DFT results

hexagonal yttrium fluorosulfide
functional: HSE
high-frequency dielectric constant: 4.17
n: 2.04
optical birefringence: 0.007
below-bandgap Fresnel reflectance: 0.117
electronic polarizability: 7.27 Å³ per formula unit

orthorhombic Mn$_{3}$SiO$_{4}$F$_{2}$ [#62]
functional: r²SCAN+U
root-mean-square displacement of Mn along one axis at 298 K: 0.085 Å
root-mean-square displacement of Si along one axis at 298 K: 0.072 Å
root-mean-square displacement of O along one axis at 298 K: 0.088 Å
root-mean-square displacement of F along one axis at 298 K: 0.111 Å

monoclinic C$_{12}$H$_{6}$Li$_{2}$O$_{4}$ (dilithium naphthalenedicarboxylate) [#14], conduction electrons
functional: r²SCAN + SOC
thermopower at 300 K for a doping level of 1e+18 cm⁻³: -692 uV/K
thermopower at 300 K for a doping level of 1e+19 cm⁻³: -494 uV/K
thermopower at 300 K for a doping level of 1e+20 cm⁻³: -298 uV/K
thermopower at 300 K for a doping level of 1e+21 cm⁻³: -112 uV/K

tetragonal AgAlSnSe$_{4}$ [#82], hole carriers
functional: HSE06 + SOC
thermopower at 300 K for a doping level of 1e+18 cm⁻³: 423 uV/K
thermopower at 300 K for a doping level of 1e+19 cm⁻³: 242 uV/K
thermopower at 300 K for a doping level of 1e+20 cm⁻³: 135 uV/K
thermopower at 300 K for a doping level of 1e+21 cm⁻³: 103 uV/K

half-Heusler ErNiSb [#216]
functional: r²SCAN
C11: 214 GPa
C12: 48.6 GPa
C44: 57.4 GPa

triclinic ZnGa$_{2}$Te$_{2}$Se$_{2}$ [#1], temperature: 300 K
functional: r²SCAN+rVV10
lattice heat conductivity: 6.7 W m⁻¹ K⁻¹
lattice thermal conductivity without isotope scattering: 6.9 W m⁻¹ K⁻¹
lattice thermal conductivity including grain-boundary scattering (100 nm grains): 3.4 W m⁻¹ K⁻¹
phonon thermal diffusivity D$_{ph}$: 4.6 mm²/s
volumetric specific heat at constant volume: 1.47 MJ/(m³ K)
anharmonic linewidth/frequency (heat-capacity-weighted, %): 0.83

tetragonal Ba$_{3}$In$_{2}$O$_{5}$Te [#123]
functional: r²SCAN
volume: 19.8 A^3/atom

orthorhombic GeF$_{2}$ (germanium difluoride) [#62], conduction electrons
functional: HSE06 + SOC
thermopower at 900 K for a doping level of 1e+18 cm⁻³: -694 uV/K
thermopower at 900 K for a doping level of 1e+19 cm⁻³: -495 uV/K
thermopower at 900 K for a doping level of 1e+20 cm⁻³: -300 uV/K
thermopower at 900 K for a doping level of 1e+21 cm⁻³: -124 uV/K